HSE06 predicts that the S–S complex (S$_{O}$–S$_{O}$) in beta-gallium sesquioxide [C2/m, no. 12] (charge +1, spin 1/2, on the O site with 3 Ga at a mean 1.91 Å and the O site with 3 Ga at a mean 1.91 Å, about Ci symmetry, nucleus: Ga with 3 O at 1.81 to 1.83 Å and 1 S at 2.22 Å, 2.22 Å from the atom with the most spin, mean of 2 alike) (remark: this charge is never the stable one; the isotropic part lacks core polarization) has a Fermi contact term for ⁶⁹Ga of -27.2 MHz and a Ga-69 dipolar hyperfine constant A$_{dip}$ (A∥ = A$_{iso}$ + 2A_dip) of -1.34 MHz. DD-PBE0 on HSE06 geometries gives a Ga-on-P antisite defect (Ga$_{P}$) in gallium monophosphide (charge -1, spin 1/2, about Cs symmetry, nucleus: Ga with 1 Ga at 2.36 Å and 3 P at 2.36 to 2.40 Å, 2.36 Å from the atom with the most spin, mean of 2 alike) (remark: the isotropic part lacks core polarization) a Fermi contact term for ⁶⁹Ga of 66.6 MHz and a Ga-69 dipolar hyperfine constant A$_{dip}$ (A∥ = A$_{iso}$ + 2A_dip) of 10.2 MHz.